Simulation summary

r2SCAN molecular dynamics gives the recoil ejection of Cl from the surface of a-Al₂O₃ with OH (reconstructed) + 0.9 HCl nm⁻² (kick along the outward normal to the Cl atom, which has 1 Cl-Al bond to the surface and lies 0.34 Å below the highest atom, 1.11 nm² cell at 0 K, one trajectory after a recoil of 6.255 eV) (remark: a learned potential made the glass) a force on Cl at 8.8 fs (positive back toward the surface) of 2.20 eV/Å, a force on Cl at 19.3 fs (positive back toward the surface) of 1.93 eV/Å, a force on Cl at 29.8 fs (positive back toward the surface) of 1.41 eV/Å, a force on Cl at 41.8 fs (positive back toward the surface) of 0.99 eV/Å and a force on Cl at 55.3 fs (positive back toward the surface) of 0.65 eV/Å.